First-principles data

crystal & case & functional & remark & result \\
\hline
clean Si(111)-2×2 with adatoms & reaction H2S(g) → SH* + H* (dissociative adsorption; SH goes to the Si adatom and H to the Si rest atom) at an adatom and the nearest rest atom (bare Si and bare Si), 1.54 nm² cell & transition-state theory on r2SCAN+rVV10 & this method missed its lab check on barriers & log10 of the rate of crossing the barrier in s⁻¹ (from the gas at 1 Torr, per free site, 400 °C) 4.5; log10 of the rate of crossing the barrier in s⁻¹ (from the gas at 1 Torr, per free site, 600 °C) 4.0; log10 of the rate of crossing the barrier in s⁻¹ (from the gas at 1 Torr, per free site, 800 °C) 3.7; log10 of the rate of crossing the barrier in s⁻¹ (from the gas at 1 Torr, per free site, 1000 °C) 3.5 \\
otherwise H-passivated Ge(001)-2×1 surface & reaction GeCl4(g) → GeCl3* + Cl* (dissociative adsorption) at the two atoms of one dimer (bare Ge and bare Ge), surface cell area 2.56 nm² & transition-state theory on HSE06-D3(BJ)//r2SCAN+rVV10 with a ωB97M-V cluster correction & r2SCAN+rVV10 missed its lab check on barriers & log10 of the rate of crossing the barrier in s⁻¹ (from the gas at 1 Torr, per free site, 300 °C) 3.3; log10 of the rate of crossing the barrier in s⁻¹ (from the gas at 1 Torr, per free site, 400 °C) 3.1; log10 of the rate of crossing the barrier in s⁻¹ (from the gas at 1 Torr, per free site, 500 °C) 2.9; log10 of the rate constant of crossing the barrier in s⁻¹ (from the adsorbed state, 300 °C) 9.4; log10 of the rate constant of crossing the barrier in s⁻¹ (from the adsorbed state, 400 °C) 9.9; log10 of the rate constant of crossing the barrier in s⁻¹ (from the adsorbed state, 500 °C) 10.2 \\